* F on O's site in amorphous In-Zn oxide (In:Zn = 2:1), at an O site originally bonded to In at 2.13 Å, In at 2.17 Å, In at 2.18 Å, In at 2.24 Å: HISS (remark: a learned potential made the glass; not checked against measurements; one site in one model) O-vacancy filling reaction energy vs. ½F2 (q_empty = +2, q_filled = +1, EF at CBM, favorable below zero) -3.80 eV
* N on O's site in amorphous In-Zn oxide (In:Zn = 1:1), mean over sites: HSE06 (remark: a learned potential made the glass; not checked against measurements, and a related check on crystals missed) O-vacancy filling reaction energy vs. ½N2 (q_empty = 0, q_filled = -1, EF at CBM, favorable below zero) 1.05 eV, O-vacancy filling reaction energy vs. ½N2 (q_empty = +2, q_filled = -1, EF at CBM, favorable below zero) 1.40 eV
* N on O's site in amorphous In-Ga-Zn oxide (In:Ga:Zn = 3:1:1), at an O site originally bonded to Ga at 2.00 Å, In at 2.19 Å, In at 2.32 Å, In at 2.34 Å: HISS (remark: a learned potential made the glass; not checked against measurements, and a related check on crystals missed; one site in one model) O-vacancy filling reaction energy vs. ½N2 (q_empty = 0, q_filled = -1, EF at CBM, favorable below zero) -0.82 eV, O-vacancy filling reaction energy vs. ½N2 (q_empty = +2, q_filled = -1, EF at CBM, favorable below zero) -0.60 eV
* F occupying the oxygen site in underdense a-InGaZnO4 (ρ = 5.24 g cm⁻³), O site originally coordinated by Ga (1.82 Å), Zn (1.90 Å) and In (2.11 Å): HISS (remark: a learned potential made the glass; not checked against measurements; one site in one model) O-vacancy filling reaction energy vs. ½F2 (q_empty = 0, q_filled = +1, EF at CBM, favorable below zero) -4.11 eV, O-vacancy filling reaction energy vs. ½F2 (q_empty = +2, q_filled = +1, EF at CBM, favorable below zero) -5.64 eV
* O-site N dopant in amorphous InGaZnO (In/Ga/Zn = 5/1/3), where the host O had one 2.06 Å bond to Zn and three bonds to In of 2.09, 2.12 and 2.46 Å: HSE06 (remark: a learned potential made the glass; not checked against measurements, and a related check on crystals missed; one site in one model) O-vacancy filling reaction energy vs. ½N2 (q_empty = 0, q_filled = -1, EF at CBM, favorable below zero) 1.14 eV
* O-site Cl dopant in amorphous InGaZnO (In/Ga/Zn = 2/1/1), O site originally coordinated by Ga (1.84 Å), Zn (1.86 Å) and In (2.14 Å): HISS (remark: a learned potential made the glass; not checked against measurements; one site in one model; includes a lasting rearrangement of the glass) O-vacancy filling reaction energy vs. ½Cl2 (q_empty = 0, q_filled = +1, EF at CBM, favorable below zero) -2.34 eV, O-vacancy filling reaction energy vs. ½Cl2 (q_empty = +2, q_filled = +1, EF at CBM, favorable below zero) -2.74 eV
* substitutional N on the O site in amorphous Ga-Zn-O (Ga:Zn = 1:5), averaged over 4 sites where the replaced O was coordinated by 1 Ga and 3 Zn: HSE06 (remark: a learned potential made the glass; not checked against measurements, and a related check on crystals missed) O-vacancy filling reaction energy vs. ½N2 (q_empty = 0, q_filled = -1, EF at CBM, favorable below zero) -0.01 eV, O-vacancy filling reaction energy vs. ½N2 (q_empty = +2, q_filled = -1, EF at CBM, favorable below zero) -1.05 eV
* F on O's site in amorphous In-Ga-Zn oxide (In:Ga:Zn = 1:4:1), at an O site originally bonded to Ga at 1.83 Å, Ga at 1.87 Å, Ga at 1.97 Å: r2SCAN (remark: a learned potential made the glass; not checked against measurements; one site in one model) O-vacancy filling reaction energy vs. ½F2 (q_empty = 0, q_filled = +1, EF at CBM, favorable below zero) -4.72 eV, O-vacancy filling reaction energy vs. ½F2 (q_empty = +2, q_filled = +1, EF at CBM, favorable below zero) -4.99 eV
* O-site N dopant in amorphous InGaZnO (In/Ga/Zn = 5/1/6), O site originally coordinated by two Zn at 1.90 and 1.93 Å and one In at 2.09 Å: HISS (remark: a learned potential made the glass; not checked against measurements, and a related check on crystals missed; one site in one model) O-vacancy filling reaction energy vs. ½N2 (q_empty = 0, q_filled = -1, EF at CBM, favorable below zero) 0.38 eV, O-vacancy filling reaction energy vs. ½N2 (q_empty = +2, q_filled = -1, EF at CBM, favorable below zero) 0.10 eV
* substitutional F on the O site in amorphous In-Zn-O (In:Zn = 1:2), on a host O site, original nearest neighbours Zn (1.96 Å), Zn (2.03 Å), In (2.06 Å) and In (2.46 Å): HISS (remark: a learned potential made the glass; not checked against measurements; one site in one model) O-vacancy filling reaction energy vs. ½F2 (q_empty = 0, q_filled = +1, EF at CBM, favorable below zero) -4.08 eV, O-vacancy filling reaction energy vs. ½F2 (q_empty = +2, q_filled = +1, EF at CBM, favorable below zero) -6.66 eV
* O-site Cl dopant in amorphous InGaZnO (In/Ga/Zn = 1/3/2), averaged over sites: HSE06 (relaxed in HSE06) (remark: a learned potential made the glass; not checked against measurements) O-vacancy filling reaction energy vs. ½Cl2 (q_empty = 0, q_filled = +1, EF at CBM, favorable below zero) -0.92 eV, O-vacancy filling reaction energy vs. ½Cl2 (q_empty = +2, q_filled = +1, EF at CBM, favorable below zero) -1.66 eV
* F_O defect in amorphous Ga2O3, at an O site with original Ga–O bond lengths of 1.83, 1.93 and 1.95 Å: HISS (remark: a learned potential made the glass; not checked against measurements; one site in one model) O-vacancy filling reaction energy vs. ½F2 (q_empty = 0, q_filled = +1, EF at CBM, favorable below zero) -3.77 eV, O-vacancy filling reaction energy vs. ½F2 (q_empty = +2, q_filled = +1, EF at CBM, favorable below zero) -5.88 eV